First-principles data

formula & system & functional & remark & result \\
\hline
solid Al2(C4H10NO)2(Me)4 (C4H10NO has SMILES CNCCC[O-]) & molecular crystal, sp. gr. P21/c, Z(primitive) = 2 & rev-vdW-DF2 & - & crystal density 1.140 g/cc; lattice parameter along the unique axis 11.601 Å; wavenumber of the softest optical mode at Γ 9 cm⁻¹ \\
aqueous deprotonation reaction [Sb(OH)₄(H₂O)₂]⁺ → [Sb(OH)₅(H₂O)] + H⁺ & - & ωB97M-V/SMD//B3LYP-D4 with 12 explicit outer waters plus a DLPNO-CCSD(T) correction found without them & the same calculation in ωB97M-V/SMD missed its lab check; the method's mean absolute error on like measurements is 1.9 log units & ionisation constant pKa at 25 °C -0.7 \\
wurtzite GaN with 8.33% Sr and 8.33% Ti on the cation sublattice & zero stress, one Ga₄₀Sr₄Ti₄N₄₈ special quasirandom structure (SQS), single-domain & DFT-HSE06 & the same calculation in r2SCAN+rVV10 missed its lab check & piezo coefficient d33 3.7 pm/V; piezo coefficient d31 -1.6 pm/V; piezo coefficient d15 -3.6 pm/V; d33,f with in-plane substrate clamping, along c 2.64 pm/V \\
P42/nmc Hf₀.₅Zr₀.₅O₂ containing 3.12% uncompensated V_O per O site & relaxed lattice parameters and positions (zero stress), one Hf₁₆Zr₁₆O₆₂ SQS, no configurational averaging & r2SCAN+rVV10 & - & average QTAIM atomic charge of Hf 2.73 e; average QTAIM atomic charge of Zr 2.56 e; average QTAIM atomic charge of O -1.36 e \\
NiAs-type BiNi & r2SCAN-optimized geometry & DFT-r2SCAN & - & G/A (ballistic) across (0001) 0.792 ×10¹⁵ S/m²; G/A (ballistic) across (10-10) 0.859 ×10¹⁵ S/m²; G/A (ballistic) across (11-20) 0.881 ×10¹⁵ S/m²; G/A (ballistic) across (10-11) 0.828 ×10¹⁵ S/m² \\
bare Ru(0001) & reaction HfCl4 → HfCl3* + Cl* at a full inhibitor layer of butanethiol (bound by BuSH → C4H9S* + ½ H2; 5.7 per nm²), 1.57 nm² cell & rev-vdW-DF2//r2SCAN+rVV10 & not checked against measurements; the inhibitors move aside, over an unknown barrier; the top may be a constrained point on the way into the layer & ΔE‡ relative to the separated reactants 1.96 eV; shift of the transition-state energy by the inhibitor, inhibited less uninhibited surface, each at its best site 4.29 eV \\
a-In-Ga-Zn-O (In:Ga:Zn = 1:3:6) containing an O_i defect & charge 0, as a peroxide ion, with O bonded to Ga at 1.93 Å, Ga at 1.95 Å, and O bonded to Zn at 1.97 Å, Zn at 2.05 Å & DFT-r2SCAN & a learned potential made the glass & length of the O-O bond 1.480 Å; wavenumber of the highest harmonic normal mode of the defect in a frozen host 884 cm⁻¹; average Bader charge of those O atoms -0.71 e \\
underdense amorphous InGaZnO₄ of density 5.24 g/cm³ & O atom (bonded to 2 Ga and 1 Zn at 1.87 to 1.99 Å), pristine, quenched model 2 & HSE06 on r2SCAN geometries & such values missed their lab check; a learned potential made the glass; the sign means little, as η is near 1 & ¹⁷O quadrupolar coupling constant C_Q -4.17 MHz \\